First-principles data

| Crystal | Symmetry | Method | Mean Ti-site bond distance (CN = 7) [Å] |
|---|---|---|---|
| ordered Hf<sub>0.5</sub>Ti<sub>0.5</sub>O<sub>2</sub> | Pc, no. 7 | GGA-PBEsol | 2.119 |